Calculated properties

KNbO3/CaZrO3 on SrTiO3(001)
functional: a dielectric-dependent hybrid + SOC
remark: this method failed a lab check: barrier for electrons
conduction band offset Ec(CaZrO₃) − Ec(KNbO₃): 2.993 eV

Ta₂AlC (0001) (P6₃/mmc)/Ga₂O₃ (011̄2) (R3̄c)
functional: r²SCAN+rVV10
smallest cross-interface atomic separation: 2.01 angstrom
interfacial dipole shift: 0.83 eV

Ti (101̄1) (P6₃/mmc)/BeP₂ (110) (C2/c)
functional: r²SCAN+rVV10
remark: this method failed a lab check: work of separation
work of separation: 3.39 J/m2

RuO₂ (100) with an Ag (111) overlayer
functional: r²SCAN+rVV10
work of separation: 1.15 J/m2
adhesion energy Wad (capped at twice the metal's surface energy): 1.15 J/m2
contact angle θ: 94 °
film–substrate separation: 1.92 angstrom